Calculated properties

Q: What does rev-vdW-DF2 give for SiICH3 on (110)-oriented tetragonal MoSi2 with a mixed Mo/Si terminating layer (remark: this method missed its lab check; some starts fell apart, so it may be short-lived)?
A: The formation energy w.r.t. CH4(g) + SiH4(g) + HI(g) + H2(g) is -1.86 eV.

Q: What does rev-vdW-DF2 give for SiCH3 on the mixed silicon/titanium-terminated Ti5Si3 (0001) surface (remark: this method missed its lab check; the program warned about an electronic state)?
A: The formation energy referenced to gas-phase CH4, SiH4 and H2 is -0.66 eV.

Q: What does HISS give for interstitial O near the interface of Al2O3 on Si(001) (0.7 Å into the Si from interface 2, the lower (001) face of Si against Al2O3, bonded to 2 Si at charge 0, Fermi level at the VBM of Si, against O2 molecules) (remark: one site in one model; not checked against measurements)?
A: The defect formation energy E_f for q = 0 is -4.16 eV.

Task: estimate the RPBE//rev-vdW-DF2 result for SiH3SiH adsorbed on the (010) surface of NiSi with mixed Ni/Si termination (lattice parameters b < a < c) (remark: the same calculation in rev-vdW-DF2 missed its lab check).
Answer: formation energy with SiH4(g) and H2(g) as reference states -0.88 eV

Q: What does HSE06 give for interstitial C near the interface of SiO2 on 4H-SiC(11-20) (0.7 Å into the 4H-SiC from interface 2, bonded to 1 C + 3 Si at charge +2, bonded to 1 C + 3 Si at charge -2, Fermi level at the VBM of 4H-SiC, against graphite) (remark: one site in one model; includes a wider rearrangement of the stack; the defect moves or rebonds away from this site; not converged with the cell's size; not checked against measurements)?
A: The defect formation energy E_f for q = -1 is 4.45 eV and the defect formation energy E_f for q = -2 is 6.51 eV.

Task: estimate the HSE06 result for the H interstitial at the SiO2/Si0.75Ge0.25(110) interface (Si0.75Ge0.25 strained to Si) (0.4 Å into the amorphous SiO2 from interface 1, bonded to 1 Si at charge +1, bonded to 1 Si at charge -1, Fermi level at the VBM of Si0.75Ge0.25, against H2 molecules) (remark: one site in one model; not checked against measurements).
Answer: defect formation energy E_f for q = +1 0.52 eV and defect formation energy E_f for q = 0 1.56 eV

Task: estimate the HISS result for V_O near the HfO2/GaN(0001) interface (3.7 Å into the amorphous HfO2 from interface 1, the Ga face, (0001), of GaN against HfO2, at a site bonded to 3 Hf, Fermi level at the VBM of GaN, against O2 molecules) (remark: one site in one model; not checked against measurements).
Answer: defect formation energy E_f for q = 0 6.64 eV

Q: What does HSE06 give for V_O near the HfO2/GaAs(110) interface (4.2 Å into the amorphous HfO2 from interface 1, the upper (110) face of GaAs against HfO2, at a site bonded to 4 Hf, Fermi level at the VBM of GaAs, against O2 molecules) (remark: one site in one model; includes a wider rearrangement of the stack; not checked against measurements)?
A: The defect formation energy E_f for q = 0 is 6.21 eV and the defect formation energy E_f for q = -1 is 7.63 eV.

Q: What does HISS give for a near-interfacial O_i defect in a heterostructure of a-Al2O3 on bixbyite In2O3(001) (2.7 Å into the amorphous Al2O3 from interface 2, bonded to 1 Al + 1 In + 1 O at charge +2, bonded to 3 Al at charge -2, Fermi level at the VBM of bixbyite In2O3, against O2 molecules) (remark: one site in one model; its depth differs with its charge; not checked against measurements)?
A: The defect formation energy E_f for q = +1 is -0.79 eV.

Task: estimate the HSE06 result for an extra H₂O molecule, whole or dissociated into two OH groups, in amorphous In-Ga oxide (In:Ga = 1:5) (at a site beside a void where it rests at charge 0 as two hydroxyls, with O bonded to Ga at 1.94 Å, In at 2.18 Å, In at 2.62 Å, and O bonded to Ga at 2.06 Å, In at 2.15 Å, Fermi level at the conduction band minimum, against water vapour) (remark: a learned potential made the glass; not checked against measurements, and a related check on crystals missed; without dispersion; one site in one model; includes a lasting rearrangement of the glass).
Answer: E^f (q = 0) -0.52 eV

Task: estimate the HISS result for H_i near the interfaces of the HfO2/SiO2/Si(110) stack (3.4 Å into the Si from interface 1, the upper (110) face of Si against SiO2, bonded to 2 Si at charge +1, bonded to 1 Si at charge -1, Fermi level at the VBM of Si, against H2 molecules) (remark: one site in one model; its depth differs with its charge; not checked against measurements).
Answer: defect formation energy E_f for q = -1 2.86 eV

Q: What does optB88-vdW//rev-vdW-DF2 give for CH3CHCH2N(CH3)CH3 on the Al/Cu-terminated (101) facet of the θ phase of CuAl2 (remark: the same calculation in rev-vdW-DF2 missed its lab check)?
A: The formation energy referenced to gas-phase CH4, NH3 and H2 is 3.23 eV.

Task: estimate the rev-vdW-DF2 result for CH3CC on the mixed cobalt/silicon-terminated CoSi2 (110) surface (remark: this method missed its lab check).
Answer: formation energy with CH4(g) and H2(g) as reference states 3.50 eV

Q: What does optB88-vdW//rev-vdW-DF2 give for CHCCCHCHCC adsorbed on the Rh(100) surface (remark: the same calculation in rev-vdW-DF2 missed its lab check)?
A: The formation energy with CH4(g) and H2(g) as reference states is 7.20 eV.

Q: What does RPBE//rev-vdW-DF2 give for adsorbed SiN(CH3)2 on Sc–Si-terminated ScSi(010) (lattice constants ordered c < a < b) (remark: the same calculation in rev-vdW-DF2 missed its lab check)?
A: The formation energy w.r.t. CH4(g) + NH3(g) + SiH4(g) + H2(g) is 1.77 eV.

Task: estimate the RPBE//rev-vdW-DF2 result for HCOO on I/Mo(321) at an I precoverage of 5.4 atoms/nm² (1.11 nm² cell) (remark: the same calculation in rev-vdW-DF2 missed its lab check on clean surfaces; the layer rearranges into a higher form than its reference, and a lower one may exist).
Answer: formation energy referenced to gas-phase H2O, CH4 and H2 1.96 eV and adsorption energy relative to that on the clean surface (positive = destabilized) 1.68 eV